Simulation summary

AlTeBr in Pca2₁, orbitals: Al Br Te by r2SCAN+rVV10 → Te p-orbital character of the CBM in the freestanding monolayer 20 %
Zr₂GeO₆ in C2 by r2SCAN meta-GGA → density 5.90 g/cm³, E_coh per atom 6.61 eV atom⁻¹
yttrium triiodide in R-3 by HSE06 hybrid DFT → calculated energy band gap 3.69 eV
Re₂WRb₄O₁₂ in C2 by r2SCAN meta-GGA → static dielectric constant κ 5.1